crystal  functional  remark  result
BHCl2(a) → BCl2(a) + H(a) on the Rh(111) facet  harmonic transition-state theory on rev-vdW-DF2  this method missed its lab check on barriers  log10 of the forward rate constant in s⁻¹ at 200 °C 13.0; log10 of the forward rate constant in s⁻¹ at 300 °C 13.1; log10 of the forward rate constant in s⁻¹ at 400 °C 13.1; common logarithm of the rate constant of the back reaction in s⁻¹ per site, at 300 °C and unit coverages 10.3; common logarithm of the reaction probability per molecule striking the surface from the gas at 300 °C 0.0
dissociation of adsorbed SiF into adsorbed F and Si on Mo(110)  harmonic transition-state theory on optB88-vdW//rev-vdW-DF2  the same calculation in rev-vdW-DF2 missed its lab check on barriers  log10 of the forward rate constant in s⁻¹ at 200 °C 2.0; log10 of the forward rate constant in s⁻¹ at 300 °C 3.8; log10 of the forward rate constant in s⁻¹ at 400 °C 5.2; common logarithm of the rate constant of the back reaction in s⁻¹ per site, at 300 °C and unit coverages 5.5
conversion of the ring species cyclo[C(CH2)CCCCHCH]* to cyclo[C(CH)CCCCHCH]* with release of H* onto Ru(10-15)  harmonic transition-state theory on r2SCAN+rVV10//rev-vdW-DF2  the same calculation in rev-vdW-DF2 missed its lab check on barriers  log10 of the forward rate constant in s⁻¹ at 200 °C 7.7; log10 of the forward rate constant in s⁻¹ at 300 °C 8.6; log10 of the forward rate constant in s⁻¹ at 400 °C 9.3; common logarithm of the rate constant of the back reaction in s⁻¹ per site, at 300 °C and unit coverages 7.8
reaction Ta(N(CH3)2)3(NH2)* → Ta(N(CH3)2)3(NH)* + H* on N-terminated ε-TaN(10-11)  harmonic transition-state theory on rev-vdW-DF2  this method missed its lab check on barriers  log10 of the forward rate constant in s⁻¹ at 200 °C 5.8; log10 of the forward rate constant in s⁻¹ at 300 °C 7.2; log10 of the forward rate constant in s⁻¹ at 400 °C 8.1; common logarithm of the rate constant of the back reaction in s⁻¹ per site, at 300 °C and unit coverages -6.1